{"formula": "wurtzite AlN with Zr on 6.25% of the cation sites and compensating vacancies on 2.08% of the cation sites", "case": "(0001) film at +2% biaxial strain, one quasi-random Al44Zr3N48 cell, single domain", "xc": "r²SCAN+rVV10", "remark": "not checked against measurements", "stiffness coefficient C11 [GPa]": 338, "stiffness coefficient C12 [GPa]": 118, "stiffness coefficient C13 [GPa]": 110, "stiffness coefficient C33 [GPa]": 266, "stiffness coefficient C44 [GPa]": 122}
{"formula": "gaseous As(SH)3", "case": "name: tris(sulfanyl)arsine", "xc": "ωB97M-V//ωB97X-D3(BJ)", "weight of As-centered 4p orbitals in the relaxed anion's excess-electron orbital [%]": 63, "weight of S-centered 3p orbitals in the relaxed anion's excess-electron orbital [%]": 35, "r_rms (added-electron orbital, anion at its optimized geometry) [Å]": 2.1}
{"formula": "an isolated pair of neutral Cd and La atoms", "case": "lowest electronic state found, head-on collision, by centre-of-mass energy", "xc": "scalar-relativistic PBE0", "remark": "not checked against measurements", "closest-approach distance at 1000 eV [Å]": 0.731, "closest-approach distance at 3000 eV [Å]": 0.529}
{"formula": "interstitial-site C at the 22° asymmetric boundary joining (10 9̄ 1̄ 7) and (5 1̄1 6 7) grain surfaces in Ru (hcp)", "case": "stability rank 2 (of 101 sites, from the most stable down) by ML interatomic potential, 0.84 solute atoms per nm² of area", "xc": "GGA-PBEsol", "remark": "not checked against measurements; the solute changed the boundary's structure; includes a gain of the host's own", "E_seg relative to the most stable site in bulk Ru (negative if bound) [eV]": -1.85}